Simulation summary

wurtzite AlN [P63mc], Ge on Al's site next to Si on Al's site, charge -1, spin 1/2, about Cs symmetry, nucleus: N with 4 Al at 1.87 to 1.91 Å, 3.39 Å from the atom with the most spin, mean of 2 alike by HSE06 hybrid DFT (remark: this charge is never the stable one) → isotropic hyperfine parameter A_iso of ¹⁴N 10.1 MHz, dipolar hyperfine coupling T of ¹⁴N (A∥ = A_iso + 2T) 1.05 MHz, ¹⁴N nuclear quadrupole coupling constant -0.14 MHz, η_EFG 0.55, ∫(ρ↑ − ρ↓) dV over the atom's Voronoi cell 0.033 electrons, s-projected spin magnetization within the atom's PAW sphere 0.003 electrons